[r2SCAN+rVV10//rev-vdW-DF2] HBr* on Br-precovered Mo(110), 6.2 Br nm⁻², cell cross-section 1.12 nm^2 (remark: the same calculation in rev-vdW-DF2 missed its lab check on clean surfaces): adsorption energy (negative values indicate binding) = -0.51 eV, shift in adsorption energy vs. the clean surface (positive if weaker) = 0.08 eV
[r2SCAN+rVV10//rev-vdW-DF2] the reaction SiH3SiH2SiH2* → SiH2SiH2* + SiH3* on Si-terminated tetragonal MoSi2(112) (remark: the same calculation in rev-vdW-DF2 missed its lab check): ETS − EIS, with the adsorbed reactant as initial state = 0.85 eV
[LAK on r2SCAN geometries] InP (F-43m) with C on 3.12% of the In sites (6.1×10²⁰ cm⁻³), periodic array of neutral dopants, at the undoped r2SCAN+rVV10 lattice, site symmetry 3m, no spin-orbit coupling (remark: not checked against measurements; another form is close in energy, and other methods may prefer it): VBM shift upon doping, with host-core alignment = 0.045 eV, retained spectral weight at the valence band maximum (VBM) = 78 %, C character at the top of the valence band = 2.6 %, energy of the minority-spin valence band edge relative to the majority-spin edge = -0.070 eV
[r2SCAN+rVV10] pseudomorphic Ag/Pd(100) (remark: this method missed its lab check on wetting; the program warned about an electronic state; the slab's magnetism may be an artefact): film growth energy per atom for ML 1 with unstrained bulk metal as the reference (negative sign = wetting) = -0.43 eV, formation energy per atom of monolayer 2 relative to the unstrained bulk metal = 0.00 eV, surface energy change Δγ at 1 ML, with the film metal referenced to its bulk = -0.91 J/m2, Eb(1 ML) = (E_slab + N E_atom − EML/slab)/N = 3.60 eV, first-monolayer subsurface energy relative to the surface overlayer, per atom (negative if burial is favoured) = 0.32 eV
[PBE0-D3(BJ)//ωB97X-D3(BJ)] gaseous GaCl(NEt2), name: chloro(diethylamido)gallium (remark: not checked against measurements): vertical IP = 8.14 eV, vertical electron affinity = 1.52 eV, adiabatic electron affinity (AEA) = 2.25 eV, vertical electron detachment energy of the anion = 2.81 eV
[HSE06-D3(BJ)//r2SCAN+rVV10] amorphous Si3N4 with 4.3 NH2 and 4.3 NH per nm², reaction N-H* + Hf(MeCp)2Me2 → N-Hf(MeCp)2Me* + CH4 (Hf(MeCp)2Me2 = dimethylbis(methylcyclopentadienyl)hafnium), 2.33 nm² cell (remark: r2SCAN+rVV10 missed its lab check on barriers; its edge-sharing tetrahedra may be unusually reactive; one patch of a glass that a learned potential made; the slab has a lower form): activation energy Ea referenced to the adsorbed state = 0.98 eV, transition-state energy relative to the separated reactants = -0.03 eV
[ωB97M-V//ωB97X-D3(BJ)] gaseous SiMe(NHMe), name: methyl(methylamido)silicon: spin degeneracy of the electronic ground state = 1
[r2SCAN on r2SCAN+rVV10 geometries] clean TiN(100) surface, O atom (bonded to H, and to Ti of the surface) of intact adsorbed OH, surface concentration Γ = 0.86 nm⁻²: ground-state q_Bader(O) = -1.24 e, final-state Bader charge of O, including the core-hole charge = -0.81 e, Bader electrons gained by the adsorbate upon core-hole creation (overestimates the charge transfer) = 0.45
[ωB97M-V//ωB97X-D3(BJ)] gas-phase dissociative electron attachment e⁻ + CF2=CFCH=CH2 → CH2CHCCF2 + F⁻, parent molecule: 1,1,2-trifluoro-1,3-butadiene (remark: not checked against measurements): thermochemical reaction threshold ΔE(0 K) = 1.50 eV
[harmonic transition-state theory on RPBE//rev-vdW-DF2] SiF_ads → F_ads + Si_ads step on the Si-terminated NbSi₂(101̄2) surface (remark: the surface itself rearranges): log10 of the forward rate constant in s⁻¹ at 200 °C = -2.2, log10 of the forward rate constant in s⁻¹ at 300 °C = 0.4, log10 of the forward rate constant in s⁻¹ at 400 °C = 2.2, log10 of the reverse rate constant in s⁻¹ at 300 °C, per site at unit coverages = 4.1
[HSE06] SiO2 on Si(001) under 1.5% biaxial tension, Si atom (bonded to 3 O at 1.61 to 1.63 Å and 1 Si at 2.35 Å; 0.5 Å into the Si from the interface) in a stack (remark: one small model of the interface): ground-state intrinsic atomic orbital (IAO) charge on the silicon atom = 1.45 e
[r2SCAN ΔSCF on r2SCAN+rVV10 geometries] Ir(111)-(2×2)-O (θ = 1/4, fcc sites), Br atom (bonded to Br) of intact adsorbed Br2, surface concentration Γ = 0.98 nm⁻² (remark: not checked against measurements; at best metastable, as a reacted form is lower): shift in the bromine 3d5/2 binding energy with respect to bromine bonded to bromine in gaseous Br₂, once the adsorbate-free surface's work function is added = -5.03 eV, initial-state part of the Br 3d5/2 XPS chemical shift relative to bromine bonded to one neighboring bromine in Br₂ vapor (work function of the surface before adsorption added) = -1.05 eV, final-state effect on the bromine 3d5/2 core-level shift from bromine bonded to another Br atom in an isolated Br₂ molecule after vacuum-level alignment with the adsorbate-free surface's work function = -3.98 eV